DFT results

formula	space group	system	functional	theoretical band gap [eV]
Si3GeN4O2	P1	-	PBE0@PBE	6.38
Tl3TaSe4	I-43m	-	DFT (r2SCAN)	2.60
Ga2BAs3	P3m1	(11-20) surface plane, t_film = 3.9 Å	hybrid DFT (HSE06)	2.40
Na2LiF3	P-3m1	(10-10) surface plane, t_film = 11.0 Å	DFT (PBE)	5.08